{"compound": "SrY5", "space_group": "#38", "method": "DFT-r2SCAN", "Vzz at the Sr nucleus [×10²¹ V/m²]": -2.93, "EFG asymmetry (Sr)": 0.94, "abs(CQ) for Sr [MHz]": 21.6, "max. NQR freq. (Sr) [MHz]": 3.33}